| Formula | Space group | Case | Functional | Result |
|---|---|---|---|---|
| Sc6PtSn2 | P31m | neutral Sc vacancy (13-fold site), 27-atom cell | r²SCAN+SOC | D(E) averaged from about 0.4 eV below to about 0.4 eV above E<sub>F</sub> 1.064 states/eV per atom |
| Y6ZnSe5 | C2/m | neutral Y vacancy (site 1 of 2), 36-atom cell | LDA (VWN) | D(E) averaged from about 0.4 eV below to about 0.4 eV above E<sub>F</sub> 0.417 states/eV per atom |
| CoCuO3 | R-3 | Rh substituting for Co, 1 in 8 | r²SCAN+rVV10 | D(E) averaged from about 0.4 eV below to about 0.4 eV above E<sub>F</sub> 0.407 states/eV per atom; spin polarisation of the electronic states near the Fermi level -44.93 %; largest local magnetic moment (spin contribution) 0.842 μ_B |
| NbPt<sub>12</sub>Zn<sub>3</sub> | P4/mmm | Ag dopant on a Pt site (site 1 of 5), 1 in 24 | DFT-r2SCAN | D(E) averaged from about 0.4 eV below to about 0.4 eV above E<sub>F</sub> 0.610 states/eV per atom |
| Ti<sub>9</sub>MnGe<sub>7</sub> | P-31m | far pair | DFT-r2SCAN | D(E) averaged from about 0.4 eV below to about 0.4 eV above E<sub>F</sub> 0.600 states/eV per atom; spin polarisation of the electronic states near the Fermi level 3.14 %; largest local magnetic moment (spin contribution) 3.363 μ_B; pair interaction energy E<sub>int</sub> (negative values indicate attraction) -0.032 eV |
| Ti<sub>2</sub>NbSi<sub>2</sub> | P4/mbm | neutral Nb-on-Ti antisite defect, 30-atom cell | HISS | D(E) averaged from about 0.4 eV below to about 0.4 eV above E<sub>F</sub> 0.313 states/eV per atom |
| Sc<sub>5</sub>Se<sub>4</sub> | I4/m | Te dopant on a Se site, 1 in 12 | DFT-r2SCAN | D(E) averaged from about 0.4 eV below to about 0.4 eV above E<sub>F</sub> 0.819 states/eV per atom |
| Sr<sub>2</sub>Cu<sub>3</sub>O<sub>5</sub> | Immm | - | DFT-PBEsol | D(E) averaged from about 0.4 eV below to about 0.4 eV above E<sub>F</sub> 0.488 states/eV per atom |
| YSc2Zn | P4/mmm | neutral Y-on-Zn antisite, 32-atom cell | r²SCAN+SOC | D(E) averaged from about 0.4 eV below to about 0.4 eV above E<sub>F</sub> 1.184 states/eV per atom |
| HfTi<sub>2</sub>B<sub>4</sub> | Immm | Nb dopant on a Ti site, 1 in 10 | MS0 | D(E) averaged from about 0.4 eV below to about 0.4 eV above E<sub>F</sub> 0.294 states/eV per atom |
| ordered InP<sub>0.6</sub>As<sub>0.4</sub> | C2/m | Ge dopant on a P site (site 2 of 2), 1 in 9 | DFT-HSE06 | D(E) averaged from about 0.4 eV below to about 0.4 eV above E<sub>F</sub> 0.408 states/eV per atom |
| BaNb4O6 | Cmmm | - | HSE12s | D(E) averaged from about 0.4 eV below to about 0.4 eV above E<sub>F</sub> 0.162 states/eV per atom |